Calculated properties

amorphous SiO2 surface with an OH density of 4.1 nm⁻², reaction O-H* + Mo(C6H6)2 → O-Mo(C6H6)(C6H6·H)* at a full inhibitor layer of acetic acid (bound by AcOH + OH* → C2H3O2* + H2O; 3.4 per nm²), 1.45 nm² supercell
functional: r2SCAN+rVV10
remark: not checked against measurements; a structure isn't fully relaxed; one patch of a glass that a learned potential made; the slab has a lower form
transition-state energy referenced to the reactants at infinite separation: 1.88 eV
shift of the transition-state energy by the inhibitor, inhibited less uninhibited surface, each at its best site: 1.87 eV
ΔEr for forming the adsorbed products from the non-interacting reactants: 1.21 eV

bare Ru(0001), reaction Hf(NEtMe)4 → C12H31HfN4* + H* (by C-H scission; Hf(NEtMe)4 = tetrakis(ethylmethylamido)hafnium) at a full inhibitor layer of butanal (bound by butanal → C4H7O* + ½ H2; 3.8 per nm²), 1.57 nm² cell
functional: r2SCAN+rVV10
remark: not checked against measurements; an unconfirmed saddle; the inhibitors move aside, over an unknown barrier
transition-state energy referenced to the reactants at infinite separation: 0.44 eV
reaction barrier from the adsorbed state: 1.29 eV
shift of the transition-state energy by the inhibitor, inhibited less uninhibited surface, each at its best site: 3.90 eV

amorphous Al2O3 surface with an OH density of 7.2 nm⁻², reaction [C4H10O3Si]H* + MoO2Cl2 → [C4H10O3Si]MoO2Cl* + HCl at a full inhibitor layer of butyltrihydroxysilane (bound by Si(nBu)(OH)3 + OH* → SiC4H11O3* + H2O; 3.6 per nm²), less one molecule per cell,, 1.11 nm² supercell
functional: r2SCAN+rVV10
remark: not checked against measurements; an unconfirmed saddle; one patch of a glass that a learned potential made; the reference layer relaxed to a lower form; the slab has a lower form
transition-state energy referenced to the reactants at infinite separation: -0.01 eV
reaction barrier from the adsorbed state: 0.94 eV

a-Si3N4 with 4.3 NH2/nm² and 4.3 NH/nm², reaction [C5H7O2]* + Ru(EtCp)2 → EtCp* + [C5H7O2]Ru(EtCp) (Ru(EtCp)2 = bis(ethylcyclopentadienyl)ruthenium) at a full inhibitor layer of acetylacetone (enol) (bound by Hacac + NH2* → C5H7O2* + NH3; 3.4 per nm²), 1.16 nm² supercell
functional: HSE06-D3(BJ)//r2SCAN+rVV10
remark: not checked against measurements; from a constrained structure, not a true saddle; its edge-sharing tetrahedra may be unusually reactive; one patch of a glass that a learned potential made; the slab has a lower form
transition-state energy referenced to the reactants at infinite separation: 7.54 eV
reaction barrier from the adsorbed state: 8.30 eV

clean W(110), reaction Ta(NMe2)5 → Ta(NMe2)4* + NMe2* (Ta(NMe2)5 = pentakis(dimethylamido)tantalum) at a full inhibitor layer of butanethiol (bound by BuSH → C4H9* + S* + ½ H2; 2.7 per nm²), 1.48 nm² supercell
functional: optB88-vdW//r2SCAN+rVV10
remark: not checked against measurements; an unconfirmed saddle; the inhibitors move aside, over an unknown barrier
transition-state energy referenced to the reactants at infinite separation: 0.59 eV
reaction barrier from the adsorbed state: 1.75 eV
shift of the transition-state energy by the inhibitor, inhibited less uninhibited surface, each at its best site: 2.54 eV

clean Cu(111), reaction Hf(NMe2)4 → Hf(NMe2)3* + NMe2* (Hf(NMe2)4 = tetrakis(dimethylamido)hafnium) at a full inhibitor layer of HCOOH (bound by HCOOH → CHO2* + ½ H2; 6.7 per nm²), 1.48 nm² supercell
functional: rev-vdW-DF2//r2SCAN+rVV10
remark: not checked against measurements; a lower path may exist; the inhibitors move aside, over an unknown barrier
transition-state energy referenced to the reactants at infinite separation: -0.06 eV
reaction barrier from the adsorbed state: 0.76 eV

amorphous HfO2 with 6.7 OH per nm², reaction O-H* + HfCp2Cl2 → O-Hf(C5H5)Cl2* + CpH (HfCp2Cl2 = dichlorobis(cyclopentadienyl)hafnium) at a full inhibitor layer of (dimethylamino)trimethylsilane (bound by SiMe3(NMe2) + H* → SiC3H9* + C2H7N; 2.5 per nm²), 1.19 nm² cell
functional: optB88-vdW//r2SCAN+rVV10
remark: not checked against measurements; from a constrained structure, not a true saddle; one patch of a glass that a learned potential made
transition-state energy referenced to the reactants at infinite separation: 1.75 eV
reaction barrier from the adsorbed state: 2.79 eV
shift of the transition-state energy by the inhibitor, inhibited less uninhibited surface, each at its best site: 2.48 eV

bare Mo(110), reaction Mo(C6H6)2 → C12H11Mo* + H* (by C-H scission) at a full inhibitor layer of butanethiol (bound by BuSH → C4H9S* + ½ H2; 5.9 per nm²), 1.54 nm² cell
functional: optB88-vdW//r2SCAN+rVV10
remark: not checked against measurements; a structure isn't fully relaxed; from a constrained structure, not a true saddle; the inhibitors move aside, over an unknown barrier
transition-state energy referenced to the reactants at infinite separation: 6.64 eV
shift of the transition-state energy by the inhibitor, inhibited less uninhibited surface, each at its best site: 9.27 eV